Calculated properties

With SOGGA11, we obtain for Ba3Li2ZnCd3Ga6 (C2) (remark: doubtful: it includes the strain energy of another functional's geometry) a BaZnCdGa2–BaLiCdGa2 mixing energy (Imm2 endmembers as reference) of -0.442 meV atom⁻¹.